Computed values

Formula & Space group & Case & Theory & Result \\
\hline
YSn & Pnma & - & r2SCAN meta-GGA & magnetic moment 0.0 μB/atom \\
AgCuO$_2$ & C2/m & - & r²SCAN+rVV10 & plasmonic quality −ε1/ε2 at 633 nm 0.00; reflectance at 633 nm 37 % \\
ordered Ge$_{0.75}$Si$_{0.25}$ & I-42d & temperature: 300 & Boltzmann equation in PET-MAD (on a structure that the potential relaxed and DFT didn't) & free path beyond which half of the heat is carried at 300 K by the Boltzmann equation in a learned potential 502.5 nm \\
BiNbO$_4$ & P2$_1$ & - & r²SCAN+D3 & formation energy -2.3 eV/atom \\
CsNbWO$_6$ & Ima2 & - & r2SCAN meta-GGA & density 5.94 g/cm³; energy above competing phases -33 meV/atom; cohesive energy 6.20 eV/atom \\
KMg$_2$Zn$_2$P$_3$ & R-3m & - & DD-r²SCANH with spin-orbit coupling & excess of the least direct gap over the band gap by DD-r2SCANH 0.00 eV \\
Zn$_4$N$_2$BrCl & P2$_1$ & - & at 0 K, r²SCAN & largest clamped Pockels coefficient r 6.98 pm/V; clamped n³r in the best direction 70.7 pm/V; largest clamped n³r over the permittivity along the field 2.38 pm/V \\
K$_4$TiSe$_4$ & Pnma & - & r²SCAN+rVV10 with independent particles and HSE06's gap, at long wavelengths & long-wave birefringence by independent particles 0.017; long-wave refractive index by independent particles 2.04 \\
CuC$_4$N$_3$ & Fdd2 & - & r2SCAN meta-GGA & static dielectric constant 3 \\
Ag$_2$Te$_3$ & C2 & - & DD-r²SCANH with spin-orbit coupling & calculated band gap 0.7 eV \\
Sr3Nd2Al2O9 & I4/mmm & - & r²SCAN+rVV10 & density 5.98 g/cm³; energy above competing phases 21 meV/atom \\
NaBaOsH7 & C2221 & - & r2SCAN meta-GGA & largest coupling of a longitudinal thickness vibration 7.3 %; largest longitudinal piezoelectric stress coefficient 0.50 C/m²; hydrostatic piezoelectric coefficient 0.0 pC/N \\